compound & symmetry & functional & result \\
\hline
AlCuTeSe & #24 & DFT-r2SCAN & Cu-site V$_{zz}$ 0.70 ×10²¹ V/m²; EFG asymmetry parameter η at the Cu site 0.36; absolute value of the nuclear quadrupole coupling constant of copper 3.72 MHz; highest Cu NQR frequency 1.90 MHz; Al-site V$_{zz}$ 0.169 ×10²¹ V/m²; EFG asymmetry parameter η at the Al site 0.88 \\
Bi$_2$InAg$_2$ & #11 & r2SCAN+rVV10 & In-site V$_{zz}$ 13.3 ×10²¹ V/m²; EFG asymmetry parameter η at the In site 0.00; absolute value of the nuclear quadrupole coupling constant of indium 248 MHz; highest In NQR frequency 41.4 MHz \\